- amorphous InGaZnO4 of low density (5.53 g/cm³), O atom (bonded to 1 In, 1 Ga and 2 Zn; 3.44 Å from the defect) at an O vacancy holding two H (charge +2; as one H on metal and a hydroxyl; the missing O was bonded to 4 In; nearest metals In at 2.3 Å, In at 2.3 Å, In at 2.3 Å, In at 2.6 Å and Ga at 3.6 Å): HSE06 on r2SCAN geometries (remark: such values missed their lab check; a learned potential made the glass) ¹⁷O QCC (C_Q) 2.98 MHz
- slab model of the tetragonal HfO2 (101) surface (P42/nmc, free-standing, 6 cation layers), indexed on a 3.6 × 3.6 × 5.2 Å cell, 1×2 cell, bare, doped with 2 La for Hf and 1 O vacancy per 89 Å² cell, dopants in the outermost cation layer: PBEsol on r2SCAN+rVV10 geometries (remark: not checked against measurements; the doped film is only metastable) energy to incorporate lanthanum from hexagonal La2O3 while expelling monoclinic HfO2 -1.629 eV per La, Δ(E_vac,near − E_vac,far) on doping (faces near to and far from the dopants) -0.59 eV
- bare Mo(110), C atom (bonded to 3 F and C; C-F 1.34 to 1.36 Å, C-C 1.51 Å) of intact adsorbed hexafluoroacetylacetone (enol), coverage 0.89 per nm²: RPBE ΔSCF on r2SCAN+rVV10 geometries (remark: not checked against measurements) core-level C 1s binding-energy shift (relative to C bonded to 3 F and C in gaseous Hhfac, 1.32, 1.34, 1.35 and 1.54 Å from its heavy neighbours, after adding the adsorbate-free surface's work function) -2.57 eV
- adsorbed CHC on Rh(111) with preadsorbed I at 3.0 atoms/nm², slab cell with a surface area of 1.01 nm²: optB88-vdW//rev-vdW-DF2 (remark: the same calculation in rev-vdW-DF2 missed its lab check on clean surfaces) formation energy (reference species: CH4(g), H2(g)) 2.69 eV, ΔΔE_ads vs. clean surface (positive = weaker binding) 0.12 eV
- the Zr adatom on Si/Zr-terminated C49 ZrSi2(001), ideal cut: DFT (r2SCAN) (remark: not checked against measurements; its lowest form is Zr on Si's site plus Si adatom; uses lower magnetic states in which it wasn't relaxed; this ideal face wouldn't be stable in equilibrium) ΔEf^eff vs. stoichiometric bulk at 300 °C 2.03 eV
- clean (0001) face of Al2O3 in the alpha phase, Al atom (bonded to 3 C, and to O and Al of the surface) of intact adsorbed AlEt3, coverage = 0.73/nm2: r2SCAN+rVV10 (remark: at best metastable, as a reacted form is lower) distance from Al to its nearest bonded C neighbour 1.99 Å, longest Al–C bond length 2.29 Å, bond length between adsorbate Al and surface O 1.87 Å, adsorbate–surface Al–Al bond length 2.81 Å, vertical distance above the highest heavy atom of the adsorbate-free surface 1.7 Å
- tantalum monocarbide in Fm-3m, point defect Mn_Ta: PBEsol on r2SCAN geometries (remark: not checked against measurements) solution energy of Mn relative to bulk Mn and bulk Ta 2.51 eV
- Ti(NH3)Br4* → Ti(NH3)Br3* + Br* on N/Ti-terminated TiN(100): harmonic transition-state theory on optB88-vdW//rev-vdW-DF2 (remark: the same calculation in rev-vdW-DF2 missed its lab check on barriers) log10 of the forward rate coefficient in s⁻¹ at 200 °C 4.8, log10 of the forward rate coefficient in s⁻¹ at 300 °C 6.1, log10 of the forward rate coefficient in s⁻¹ at 400 °C 7.1